- NaBa2IO6 (No. 225): r2SCAN+rVV10 average volume per atom 14.3 A^3/atom